{"formula": "the gas-phase dissociative ionization e⁻ + CF3OCH3 → CH3OCF2⁺ + F + 2 e⁻", "case": "parent molecule: methyl trifluoromethyl ether", "xc": "B2GP-PLYP-D3(BJ)//ωB97X-D3(BJ)", "remark": "this method's mean absolute error is over its lab check's limit", "thermochemical threshold energy at 0 K [eV]": 12.54}
{"formula": "SF4CF3 + F⁻ channel of DEA to gaseous CF3SF5", "case": "parent molecule: trifluoromethylsulfur pentafluoride", "xc": "B2GP-PLYP-D3(BJ)//ωB97X-D3(BJ)", "remark": "not checked against measurements", "thermochemical threshold energy at 0 K [eV]": 0.87}
{"formula": "dissociative (e,2e) reaction of gas-phase AlH(NCO) leading to neutral Al(NCO) and the H⁺ ion", "xc": "r2SCAN-D4//ωB97X-D3(BJ)", "remark": "not checked against measurements", "thermochemical threshold energy at 0 K [eV]": 15.42}
{"formula": "gas-phase ion-pair formation e⁻ + Ag(MeCp) → Ag⁺ + MeCp⁻ + e⁻", "xc": "B2GP-PLYP-D3(BJ)//ωB97X-D3(BJ)", "remark": "not checked against measurements", "thermochemical threshold energy at 0 K [eV]": 7.43}